formula	system	method	remark	result
aqueous-phase Hf–N bond scission by F⁻ in the model cluster Hf(OH)3-NHHf(OH)3 for the oxidised surface of hafnium nitride	3 additional explicit H₂O, etchant at 1 mol L⁻¹, path starting with binding of the new group at the metal center	LC-ωPBE-D3(BJ)/SMD//B3LYP-D4	this method missed its lab check; the metal has fewer neighbors than in many solids, so may react far more easily than its film; the metal may hold too few waters; ωB97M-V's barriers on metals are below measured ones; forms with a further bridge, which can be much lower, were left out	Gibbs energy barrier at 25 °C (largest rise from the reactants or any minimum reached first) 66.0 kJ/mol; log10 of the Eyring rate per bond in s⁻¹ (25 °C, 1 mol/L of etchant) 1.2
Sc–N bond cleavage in Sc(OH)2(H2O)-NHSc(OH)2(H2O) (a cluster model of ScN) by HF together with H3O⁺ in aqueous solution	with 3 extra waters treated explicitly, 1 mol L⁻¹ preassembled etchant, metal first coordinates the incoming group	ωB97M-V/C-PCM//B3LYP-D4	this method missed its lab check; the metal has fewer neighbors than in many solids, so may react far more easily than its film; the metal may hold too few waters; ωB97M-V's barriers on metals are below measured ones; forms with a further bridge, which can be much lower, were left out	Gibbs energy barrier at 25 °C (largest rise from the reactants or any minimum reached first) 57.8 kJ/mol; log10 of the Eyring rate per bond in s⁻¹ (25 °C, 1 mol/L of preassociated etchant) 2.7
the aqueous cleavage of the Hf-O bond of Hf(OH)3-OHf(OH)3 (a cluster model of HfO2) by HF	4 further explicit waters, etchant at 1 mol/L, a path on which the metal first binds the new group	LC-ωPBE-D3(BJ)/SMD//B3LYP-D4	this method missed its lab check; the metal has fewer neighbors than in many solids, so may react far more easily than its film; the metal may hold too few waters; ωB97M-V's barriers on metals are below measured ones; forms with a further bridge, which can be much lower, were left out	Gibbs energy barrier at 25 °C (largest rise from the reactants or any minimum reached first) 54.6 kJ/mol; log10 of the Eyring rate per bond in s⁻¹ (25 °C, 1 mol/L of etchant) 3.2
Si-O bond breaking by OH⁻(aq) in SiO2 modeled as a Si(OH)F2-OSiH3 cluster	associative attack at 1 molar etchant, with 4 more water molecules included explicitly	DLPNO-CCSD(T)/CBS//B3LYP-D4 plus ωB97M-V/SMD solvation	this method missed its lab check	Gibbs energy barrier at 25 °C (largest rise from the reactants or any minimum reached first) 65.4 kJ/mol; log10 of the Eyring rate per bond in s⁻¹ (25 °C, 1 mol/L of etchant) 1.3
HF2⁻-induced rupture of the Si–O linkage of Si(OH)3-OH in aqueous medium	associative attack at 1 molar etchant, with 4 more water molecules included explicitly	ωB97M-V/SMD//B3LYP-D4	this method missed its lab check	Gibbs energy barrier at 25 °C (largest rise from the reactants or any minimum reached first) 48.7 kJ/mol; log10 of the Eyring rate per bond in s⁻¹ (25 °C, 1 mol/L of etchant) 4.3; log10 of the second-order Eyring rate constant per bond in L mol⁻¹ s⁻¹ (25 °C, dilute limit) 4.3
the aqueous cleavage of the Si-N bond of Si(OH)3-NH2 (a cluster model of silicon nitride) by F⁻ with NH4⁺	3 further explicit waters, etchant at 1 mol/L, its parts already together, a second alternative to the lowest path found, associative path	r²SCAN-D4/SMD//B3LYP-D4	this method missed its lab check; ωB97M-V's Si-N barriers are far below those from measured etch rates	Gibbs energy barrier at 25 °C (largest rise from the reactants or any minimum reached first) 30.8 kJ/mol
aqueous Ta-O scission with NH3 as the etching species (TaO(OH)2-OTaO(OH)2 cluster for Ta2O5)	+3 explicit H₂O, c(etchant) = 1 mol/L, metal first coordinates the entering group, alternative to the most favorable path found	PBE0-D3(BJ)/SMD//B3LYP-D4	this method missed its lab check; the metal has fewer neighbors than in many solids, so may react far more easily than its film; the metal may hold too few waters; ωB97M-V's barriers on metals are below measured ones; forms with a further bridge, which can be much lower, were left out	Gibbs energy barrier at 25 °C (largest rise from the reactants or any minimum reached first) 64.5 kJ/mol
H3O⁺-mediated In–As bond hydrolysis in In(OH)2(H2O)–AsH2 (InAs cluster model) in aqueous solution	6 additional explicit water molecules, 1 M etchant, hydrolysis	PBE0-D3(BJ)/SMD//B3LYP-D4	this method missed its lab check; the metal has fewer neighbors than in many solids, so may react far more easily than its film; the metal may hold too few waters; ωB97M-V's barriers on metals are below measured ones	Gibbs energy barrier at 25 °C (largest rise from the reactants or any minimum reached first) 83.9 kJ/mol; log10 of the Eyring rate per bond in s⁻¹ (25 °C, 1 mol/L of etchant) -1.9
Si–Ge oxidation by HO2⁻(aq) in SiGe modeled as the SiH2(GeH3)-GeH3 cluster	no further explicit waters, etchant at 1 mol/L, an alternative to the lowest path found, multistep oxidation	PBE0-D3(BJ)/SMD//B3LYP-D4	this method missed its lab check; rough, as a constrained structure stands in for a saddle; with so few waters the barrier may be far off; ωB97M-V's barriers for Ge and SiGe are far above those from measured etch rates	Gibbs energy barrier at 25 °C (largest rise from the reactants or any minimum reached first) 42.3 kJ/mol
Ge–Ge bond scission by OH⁻ in water for the germanium model cluster Ge(OH)F2–GeH3	associative attack at 1 molar etchant, with 3 more water molecules included explicitly	r²SCAN-D4/SMD//B3LYP-D4	this method missed its lab check; ωB97M-V's barriers for Ge and SiGe are far above those from measured etch rates	Gibbs energy barrier at 25 °C (largest rise from the reactants or any minimum reached first) 121.9 kJ/mol; log10 of the Eyring rate per bond in s⁻¹ (25 °C, 1 mol/L of etchant) -8.6
aqueous-phase Ge–N bond scission by F⁻ in the model cluster GeF3-NH2 for the oxidised surface of germanium nitride	associative attack at 1 molar etchant, with 3 more water molecules included explicitly	PBE0-D3(BJ)/SMD//B3LYP-D4	this method missed its lab check	Gibbs energy barrier at 25 °C (largest rise from the reactants or any minimum reached first) 70.4 kJ/mol; log10 of the Eyring rate per bond in s⁻¹ (25 °C, 1 mol/L of etchant) 0.5
the aqueous cleavage of the Ge-Si bond of Ge(SiH3)2(OH)-SiH3 (a cluster model of SiGe) by HF with H3O⁺	3 further explicit waters, etchant at 1 mol/L, its parts already together, an alternative to the lowest path found, dissociative path	LC-ωPBE-D3(BJ)/SMD//B3LYP-D4	this method missed its lab check; rough, as a constrained structure stands in for a saddle; ωB97M-V's barriers for Ge and SiGe are far above those from measured etch rates	Gibbs energy barrier at 25 °C (largest rise from the reactants or any minimum reached first) 181.9 kJ/mol
water-induced Si–Si bond scission in the Si(SiH3)(OH)2-SiH3 cluster model of silicon in aqueous solution	competing associative path, not the lowest found, 4 extra explicit waters, pure water	LC-ωPBE-D3(BJ)/SMD//B3LYP-D4	this method missed its lab check	Gibbs energy barrier at 25 °C (largest rise from the reactants or any minimum reached first) 102.8 kJ/mol
aqueous cleavage of the Si-O bond of Si-OH at a corner of the cage Si4O6, whose other corners bear H (a cluster model of SiO2) by HF2⁻	3 additional explicit water molecules, 1 M etchant, associative pathway, not the lowest path found	LC-ωPBE-D3(BJ)/SMD//B3LYP-D4	this method missed its lab check	Gibbs energy barrier at 25 °C (largest rise from the reactants or any minimum reached first) 43.0 kJ/mol
the aqueous cleavage of the Si-O bond of Si(CH3)2(OH)-OSiH3 (a cluster model of a low-k organosilicate) by H2F3⁻	3 further explicit waters, etchant at 1 mol/L, associative path	LC-ωPBE-D3(BJ)/SMD//B3LYP-D4	this method missed its lab check	Gibbs energy barrier at 25 °C (largest rise from the reactants or any minimum reached first) 79.6 kJ/mol; log10 of the Eyring rate per bond in s⁻¹ (25 °C, 1 mol/L of etchant) -1.2
aqueous cleavage of the Si-N bond of Si(OSi(OH)3)(OH)2-NHSiH3 (a cluster model of nitride with silica on it) by OH⁻ with N(CH3)4⁺	reactants plus 3 explicit H2O, preformed etchant complex conc. 1 M, associative mechanism	ωB97M-V/SMD//B3LYP-D4	this method missed its lab check; ωB97M-V's Si-N barriers are far below those from measured etch rates	Gibbs energy barrier at 25 °C (largest rise from the reactants or any minimum reached first) 53.4 kJ/mol; log10 of the Eyring rate per bond in s⁻¹ (25 °C, 1 mol/L of preassociated etchant) 3.4
aqueous Si–C hydrolysis by H2O in SiC or SiCO modeled as a Si(OH)3-CH2SiH3 cluster	6 additional explicit water molecules, pure water, associative mechanism	ωB97M-V/SMD//B3LYP-D4	this method missed its lab check	Gibbs energy barrier at 25 °C (largest rise from the reactants or any minimum reached first) 176.7 kJ/mol; log10 of the Eyring rate per bond in s⁻¹ (25 °C, in pure water) -18.2
water-induced Si–Si bond scission in the SiH2(SiH3)-SiH3 cluster model of silicon in aqueous solution	direct mechanism in pure water, no adduct, 2 extra explicit H2O, alternative to the lowest-energy path found	LC-ωPBE-D3(BJ)/SMD//B3LYP-D4	this method missed its lab check; rough, as a constrained structure stands in for a saddle	Gibbs energy barrier at 25 °C (largest rise from the reactants or any minimum reached first) 178.2 kJ/mol
aqueous cleavage of the Si-Ge bond of SiH2-Ge on an edge of a ten-atom cage cut from silicon and capped with H, as on a (100) face, with Si elsewhere (a cluster model of SiGe) by OH⁻	direct mechanism with no adduct intermediate, 3 additional explicit waters, etchant concentration 1 mol/L	ωB97M-V/C-PCM//B3LYP-D4	this method missed its lab check; ωB97M-V's barriers for Ge and SiGe are far above those from measured etch rates	Gibbs energy barrier at 25 °C (largest rise from the reactants or any minimum reached first) 49.2 kJ/mol; log10 of the Eyring rate per bond in s⁻¹ (25 °C, 1 mol/L of etchant) 4.2
Si–Si bond scission by OH⁻ in water for the silicon model cluster SiF3–SiH2OH	associative attack at 1 molar etchant, with 3 more water molecules included explicitly	ωB97M-V/C-PCM//B3LYP-D4	this method missed its lab check	Gibbs energy barrier at 25 °C (largest rise from the reactants or any minimum reached first) 90.8 kJ/mol; log10 of the Eyring rate per bond in s⁻¹ (25 °C, 1 mol/L of etchant) -3.1
Sc–O bond cleavage in ScCl2(H2O)-OSc(OH)2(H2O) (a cluster model of Sc2O3) by HF together with H3O⁺ in aqueous solution	3 extra explicit H2O, [etchant] = 1 M (pre-associated), not the lowest path found, metal first coordinates the incoming group	ωB97M-V/C-PCM//B3LYP-D4	this method missed its lab check; the metal has fewer neighbors than in many solids, so may react far more easily than its film; the metal may hold too few waters; ωB97M-V's barriers on metals are below measured ones; forms with a further bridge, which can be much lower, were left out	Gibbs energy barrier at 25 °C (largest rise from the reactants or any minimum reached first) 62.4 kJ/mol
Hf–N bond cleavage in HfF3-NHHf(OH)3 (a cluster model of an oxidized hafnium nitride surface) by OH⁻ in aqueous solution	3 additional explicit water molecules, 1 M etchant, hydrolysis	LC-ωPBE-D3(BJ)/SMD//B3LYP-D4	this method missed its lab check; the metal has fewer neighbors than in many solids, so may react far more easily than its film; the metal may hold too few waters; ωB97M-V's barriers on metals are below measured ones; forms with a further bridge, which can be much lower, were left out	Gibbs energy barrier at 25 °C (largest rise from the reactants or any minimum reached first) 90.7 kJ/mol; log10 of the Eyring rate per bond in s⁻¹ (25 °C, 1 mol/L of etchant) -3.1
the aqueous cleavage of the Si-O bond of SiF3-OSiH3 (a cluster model of SiO2) by OH⁻	1 further explicit water, etchant at 1 mol/L, associative path	ωB97M-V/SMD//B3LYP-D4	this method missed its lab check; with so few waters the barrier may be far off	Gibbs energy barrier at 25 °C (largest rise from the reactants or any minimum reached first) 86.1 kJ/mol; log10 of the Eyring rate per bond in s⁻¹ (25 °C, 1 mol/L of etchant) -2.3
Si-O bond cleavage of the SiH(CH3)2-OSiH3 cluster for a silylated oxide or low-k film, via acid hydrolysis by H3O⁺ in water	associative attack at 1 molar etchant, with 3 more water molecules included explicitly	PBE0-D3(BJ)/SMD//B3LYP-D4	this method missed its lab check; probably too high, as the hydronium must stay beside the bond	Gibbs energy barrier at 25 °C (largest rise from the reactants or any minimum reached first) 87.1 kJ/mol; log10 of the Eyring rate per bond in s⁻¹ (25 °C, 1 mol/L of etchant) -2.5